{"compound": "Cl:Si(001)-2×1", "system": "band of the Ge-Si stretch of Si bonded to three Cl and Ge (mixed with the skeletal bend at Si bonded to three Cl and Ge; symmetric Si-Cl stretch of Cl bonded to Si; one mode per cell) at the reacting site after the step SiCl2(g) + Cl* → SiCl3* (at a surface Ge atom next to Ge), cell area 2.4 nm²", "method": "DFT-PBEsol", "remark": "not checked against measurements; the product may have lower forms", "infrared intensity (per cell, field normal to the surface) [km/mol]": 0.4}
{"compound": "α-cristobalite SiO2(101) with a single-silanol density of 4.9 nm⁻²", "system": "band of the O-H stretch of OH bonded to Si (the lower in wavenumber of 2 such; one mode per cell) at the reacting site before the step O-SiH2I* + H2O → O-SiH2(OH)* + HI (earlier: SiH2I2 binds at O-H and loses I as HI), cell area 1.6 nm²", "method": "DFT-PBEsol", "remark": "not checked against measurements; rough, from few k-points", "infrared intensity (per cell, summed over both in-plane directions) [km/mol]": 670}